Calculated properties

According to GGA-PBE, TaTi₂LaO₈ in I4̄m2 has a compression modulus of 169 GPa.
At the MACE-MPA-0 (machine-learned potential) level, Al₃Ga₂ScN₆ in Cm shows a compression modulus of 163 GPa.
According to r²SCAN, CsGeCl3 in Pm-3m (on the lattice of CsGeBr3) has a compression modulus of 15 GPa.
According to PBE+U, tetragonal perovskite TiPbO₃ has a compression modulus of 60 GPa. As measured, TiPbO3 (P4mm) has a bulk modulus of 85.7 GPa (tetragonal perovskite, X-ray diffraction).